Simulation summary

We ran r2SCAN+SOC on VFeCoRh (I-4m2, No. 119) and found that its orbital moment of Rh for a-axis magnetisation is 0.026 μB. We ran r2SCAN+SOC on Y2Co2Cu (Immm, No. 71) and found that its Y orbital magnetic moment (spin quantization axis along c) is -0.005 μB. When FeRhAl2 (P4/mmm, No. 123) is calculated with r2SCAN+SOC, the Fe orbital magnetic moment (spin quantization axis along c) is 0.046 μB and the orbital moment of Fe for a-axis magnetisation is 0.044 μB. We ran r2SCAN+SOC on MnIr7 (Fm-3m, No. 225) and found that its orbital moment of Mn for a-axis magnetisation is 0.072 μB.